DFT results

Crystal & Case & Theory & Remark & Quadrupole coupling C_Q of ¹⁷O [MHz] & Field-gradient asymmetry η \\
\hline
a-InGaZnO$_{4}$ model prepared by cooling at 270 K/ps & O atom (bonded to 2 In, 1 Ga and 1 Zn; 3.71 Å from the defect) at interstitial H (charge +1; as a hydroxyl; nearest metals Zn at 2.6 Å, In at 2.6 Å, In at 2.7 Å, Ga at 3.4 Å and Ga at 3.4 Å) & r²SCAN & such values missed their lab check; a learned potential made the glass & 3.27 & 0.33 \\